Computed values

According to GGA-PBE, CdZn11 (space group #25) (remark: doubtful) has an electronic density of states near the Fermi level (within about 0.4 eV) of 0.253 states/eV per atom.
According to GGA-PBEsol, NbSSe (space group P3m1) (+2.4% biaxial strain in the (0001) plane) (remark: doubtful) has an electronic density of states near the Fermi level (within about 0.4 eV) of 0.721 states/eV per atom.
At the LDA level, HfSiCSn (space group #156) shows an electronic density of states near the Fermi level (within about 0.4 eV) of 0.450 states/eV per atom.
According to PBE+D3(BJ), Hf3ZrSe3STe4 (space group #8) (+1.6% [010] uniaxial strain) has an electronic density of states near the Fermi level (within about 0.4 eV) of 0.212 states/eV per atom, an energy difference ΔE with respect to the unstrained lattice of 1.440 meV atom⁻¹ and an axial stress under uniaxial loading (tensile positive) of 1.206 GPa.
According to optB88-vdW, Al3Ga3N4As2 (space group #38) (with the lattice vectors of Al3Ga3N4P2) has an electronic density of states near the Fermi level (within about 0.4 eV) of 0.136 states/eV per atom.
At the LDA level, Cd8STe7 (space group Pmmm) (remark: doubtful) shows an electronic density of states near the Fermi level (within about 0.4 eV) of 0.308 states/eV per atom.
At the r2SCAN+rVV10 level, Zr2WVO8 (space group #65) shows an electronic density of states near the Fermi level (within about 0.4 eV) of 0.295 states/eV per atom, a spin polarization P close to the Fermi level of 71.11 % and a maximum site-projected spin moment of 1.910 μ_B.
At the r2SCAN+D3(BJ) level, Ta2VMoS8 (space group Pmm2) shows an electronic density of states near the Fermi level (within about 0.4 eV) of 0.509 states/eV per atom.
At the PBE+D3(BJ) level, TaMoS2Se2 (space group #156) shows an electronic density of states near the Fermi level (within about 0.4 eV) of 0.351 states/eV per atom.
According to GGA-PBEsol, Ni5Te8 (space group #164) ((11-20)-plane biaxial strain: +1.6%) has an electronic density of states near the Fermi level (within about 0.4 eV) of 0.621 states/eV per atom.
According to GGA-PBEsol, Co3Pd2 (space group I4/mmm) (spins ferromagnetic) has an electronic density of states near the Fermi level (within about 0.4 eV) of 1.086 states/eV per atom, a spin polarization P close to the Fermi level of -65.40 % and a maximum site-projected spin moment of 1.871 μ_B.
According to GGA-PBEsol, Sn4Si4C5Ge3 (space group #6) ((100)-plane biaxial strain: -1.5%) has an electronic density of states near the Fermi level (within about 0.4 eV) of 0.159 states/eV per atom and an average of the two in-plane principal stresses (tension taken as positive) of -3.634 GPa.
At the LDA level, CrPdOSe (space group #6) (uniaxial strain ∥ [001]: +1.6%, transverse dimensions constant) shows an electronic density of states near the Fermi level (within about 0.4 eV) of 0.662 states/eV per atom, a maximum site-projected spin moment of 1.761 μ_B, an energy difference ΔE with respect to the unstrained lattice of 3.847 meV atom⁻¹ and an axial stress under uniaxial loading (tensile positive) of 5.704 GPa.
According to GGA-PBE, Si5GeSb8 (space group #6) has an electronic density of states near the Fermi level (within about 0.4 eV) of 0.318 states/eV per atom.
According to TPSS, IrRu (space group #123) (with the lattice vectors of IrMn) has an electronic density of states near the Fermi level (within about 0.4 eV) of 0.818 states/eV per atom.
According to GGA-PBEsol, TaNbN2 (space group #150) has an electronic density of states near the Fermi level (within about 0.4 eV) of 0.121 states/eV per atom.